First-principles data

compound; space group; theory; result
thallium manganese plutonium bromide TlMnPuBr₆; #163; r2SCAN+U; "energy above the ground-state hull 29 meV per atom; ρ 5.01 g/cm^3"
Cs₅As₂Br₁₂; #166; r2SCAN+rVV10; D(EF) 0.49 per eV per atom